Simulation summary

crystal	case	method	remark	energy of the transition state less that on the clean surface, both relative to the gas [eV]
reaction Ru(Me-amd)2(CO)2* + H* → Ru(Me-amd)(CO)2* + HMe-amd* on Ru(0001) precovered with 10.1 H per nm²	1.59 nm² cell, HMe-amd: N,N'-dimethylacetamidine, Me-amd: N,N'-dimethylacetamidinate	r2SCAN+rVV10//rev-vdW-DF2	the same calculation in rev-vdW-DF2 missed its lab check on clean surfaces' barriers; the search may have missed a lower arrangement of the layer; the clean surface's value is doubtful; the barrier may be too low, as DFT didn't follow the whole path; DFT didn't follow the whole path; the clean surface's cell may differ in width	0.82
Al(C2H5)3* → Al(C2H5)2* + C2H5* on O-precovered, Al-terminated RuAl(100) (15.8 O/nm²)	periodic surface cell of 1.07 square nanometres	r2SCAN+rVV10//rev-vdW-DF2	the same calculation in rev-vdW-DF2 missed its lab check on clean surfaces' barriers; the surface itself rearranges; may include a further rebuilding of the surface; it binds differently on the clean surface	-1.18
dissociation of adsorbed NH3 to adsorbed NH2 and H on Ir(111) with 1.9 preadsorbed acetylacetonate ligands per nm²	1.61 nm² cell, acac: acetylacetonate	rev-vdW-DF2	this method missed its lab check on clean surfaces' barriers; the clean surface's cell may differ in width	-0.07
reaction Ni(PF3)4* → Ni(PF3)3* + PF3* on Al/Ni-terminated NiAl(110) precovered with 4.9 Al(CH3) per nm²	periodic surface cell of 1.64 square nanometres	rev-vdW-DF2	this method missed its lab check on clean surfaces' barriers; only an estimate, as no saddle converged; the clean surface's cell may differ in width	-0.73
the reaction BH3* → BH2* + H* on Mo(110) precovered with 10.7 F per nm²	1.12 nm² cell	optB88-vdW//rev-vdW-DF2	the same calculation in rev-vdW-DF2 missed its lab check on clean surfaces' barriers; the layer has a lower arrangement that the search missed; the layer rearranges into a higher form than its reference, and a lower one may exist	0.23
decomposition of adsorbed CH2CCC to adsorbed CH2C and C2 over Ni/Si-terminated NiSi(111) with 13.0 preadsorbed silicon atoms per square nanometer	periodic surface cell of 1.16 square nanometres	r2SCAN+rVV10//rev-vdW-DF2	the same calculation in rev-vdW-DF2 missed its lab check on clean surfaces' barriers; the clean surface was searched harder than the layer	0.79
elementary step RhCl(CO)* → RhCl* + CO* on Rh(111) at an O precoverage of 7.9 nm⁻²	periodic surface cell of 1.01 square nanometres	r2SCAN+rVV10//rev-vdW-DF2	the same calculation in rev-vdW-DF2 missed its lab check on clean surfaces' barriers; the barrier may be too high, as the path starts above the reactants' lowest state; the layer rearranges into a higher form than its reference, and a lower one may exist; the search may have missed a lower arrangement of the layer; the slab's lower magnetic state isn't used	2.20
the reaction SiH4* → SiH3* + H* on Si-terminated CoSi2(111) precovered with 3.6 CO per nm²	1.12 nm² cell	RPBE//rev-vdW-DF2	the clean surface's value is doubtful	0.78
reaction SiH3N(CH3)2* → N(CH3)2* + SiH3* on Si-terminated tetragonal MoSi2(112) precovered with 12.1 O per nm²	periodic surface cell of 1.24 square nanometres	optB88-vdW//rev-vdW-DF2	the same calculation in rev-vdW-DF2 missed its lab check on clean surfaces' barriers; the layer has a lower arrangement that the search missed; the surface itself rearranges; may include a further rebuilding of the surface	0.52